We ran HSE06 ΔSCF on r²SCAN+rVV10 geometries on a surface Al atom (bonded to 3 O, and to Cl of the adsorbate; 0.5 Å above the adsorbate-free surface's top heavy atom) beside the adsorbed product of the step HfCl4 → HfCl3* + Cl* on bare α-Al2O3(0001) (coverage 0.73 per nm²) (remark: its lab check passed, but had no case like this; its calibration, in a metal, may not carry over; the product may have lower forms) and found that its Al 2p3/2 XPS peak position on a binding-energy scale zeroed at the adsorbate-free surface's vacuum level and calibrated with one measured line is 77.73 eV.